r²SCAN predicts that Zr3TiN4 (R-3m) has a net magnetic moment of 0.00 μB/atom.

r²SCAN gives ordered In0.25Ga0.75Sb (I-42m, No. 121) a net magnetic moment of 0.00 μB/atom.

r2SCAN+rVV10 gives Rb3Cu5Se5 (Cmcm, No. 63) a net magnetic moment of 0.00 μB/atom.

r²SCAN predicts that Zn4GeO6 (P3) has a net magnetic moment of 0.00 μB/atom.

r2SCAN+rVV10 predicts that CdCl2-type CdBr2 has a net magnetic moment of 0.00 μB/atom.

r²SCAN predicts that Ba3SrGa3Al3O12Te (R3, No. 146) has a net magnetic moment of 0.00 μB/atom.

r²SCAN predicts that CaAlC (R-3m) has a net magnetic moment of 0.00 μB/atom.

r²SCAN predicts that ScZr2B4C (P63/mmc, No. 194) has a net magnetic moment of 0.00 μB/atom.

r2SCAN+U gives TlMnAlO5 (Pbam, No. 55) a net magnetic moment of 0.00 μB/atom.

r²SCAN gives B20 NiSi (P213) a net magnetic moment of 0.00 μB/atom.

r²SCAN gives Ho2Ir (Pnma) (remark: 4f moments left out) a net magnetic moment of 0.00 μB/atom.

r²SCAN gives Na4LiAgAl2F12 (R3, No. 146) a net magnetic moment of 0.00 μB/atom.

r2SCAN+rVV10 predicts that Na3AgGeTe4 (P-43n, No. 218) has a net magnetic moment of 0.00 μB/atom.

LDA predicts that TiNb4Al (P4/mmm, No. 123) has a net magnetic moment of 0.00 μB/atom.

r2SCAN+rVV10 predicts that RbPrSe4 (C2, No. 5) (remark: 4f moments left out) has a net magnetic moment of 0.00 μB/atom.

r²SCAN gives Re3CO (P-3m1, No. 164) a net magnetic moment of 0.00 μB/atom.

r²SCAN gives BeAl2SiAs4 (I-4) a net magnetic moment of 0.00 μB/atom.

r²SCAN predicts that ZnP2N4 (I-42d, No. 122) has a net magnetic moment of 0.00 μB/atom.

r²SCAN gives BaPbFeNbO6 (Pmn21, No. 31) a net magnetic moment of 0.00 μB/atom.

HSE06+D3 predicts that Ag2MgTe2 (R-3m, No. 166) has a net magnetic moment of 0.00 μB/atom.

vdW-DF-cx gives SrSb2 (P21/m, No. 11) a net magnetic moment of 0.00 μB/atom.

r²SCAN predicts that Ba4Pt3Si16P4 (P-43n) has a net magnetic moment of 0.00 μB/atom.

rev-vdW-DF2 predicts that hexagonal GeSb2Te4 (R-3m) has a net magnetic moment of 0.00 μB/atom.

r2SCAN+rVV10 gives Mg2Zr2N3 (R-3m) a net magnetic moment of 0.00 μB/atom.

r²SCAN gives NaFeS2 (Pna21, No. 33) a net magnetic moment of 0.00 μB/atom.

HSEsol gives BaYAlTiO6 (Cm, No. 8) a net magnetic moment of 0.00 μB/atom.

r2SCAN+U predicts that NaCuMgTiO4 (P21/m, No. 11) has a net magnetic moment of 0.00 μB/atom.

r²SCAN gives Se2S (P21/c, No. 14) a net magnetic moment of 0.00 μB/atom.

r²SCAN gives Pa2Fe3Co (Cmcm, No. 63) a net magnetic moment of 0.00 μB/atom.

r²SCAN gives Cu13Al2SnS16 (Pmm2, No. 25) a net magnetic moment of 0.00 μB/atom.

r²SCAN gives CrPd2 (Immm, No. 71) a net magnetic moment of 0.00 μB/atom.

r²SCAN predicts that BiO2 (P63/mmc, No. 194) has a net magnetic moment of 0.00 μB/atom.